amorphous-phase Hf2Si2O5N2, reaction Si-O + NH3 → Si-NH2 + H-O of one molecule with one Si-O bond, at one 1.61 Å bond picked for a low transition state, with the attacked Si bonded to 3 O and 1 N, and the leaving O to 1 Si and 1 Hf at an angle of 166° to the bond, with the molecule beside it, before it reacts by r2SCAN+rVV10 (remark: a learned potential made the glass; other bonds change too) → Bader charge of the attacked Si 3.22 e, Bader charge of the leaving O -1.50 e, Bader charge of the molecule's N -1.30 e, Bader charge of the transferred H 0.47 e